Calculated properties

WMo3N2 in C2/m, -2% biaxial strain in the (010) plane
functional: SevenNet-l3i5 (machine-learned potential)
total energy per atom referenced to zero strain: 13.37 meV per atom
avg. in-plane stress (+ = tension): -9.426 GPa

tetragonal Sr₃Ti₂SnO₉ in P4/mmm, +1.5% (001) biaxial strain
functional: SevenNet-l3i5 (machine-learned potential)
total energy per atom referenced to zero strain: 5.699 meV per atom
avg. in-plane stress (+ = tension): 4.624 GPa